Calculated properties

According to r2SCAN+rVV10, K2MnNp2Se6 [C2/m, No. 12] has a band centre from the valence band top (filled shells, Np 5f) of -0.94 eV, an electrons per atom (filled shells, Se 4p) of 4.7 and a band centre from the valence band top (filled shells, Se 4p) of -2.00 eV.
At the r2SCAN+rVV10 level, ZrSeSBr2 [P-1] shows a band centre from the valence band top (filled shells, Br 4p) of -2.73 eV.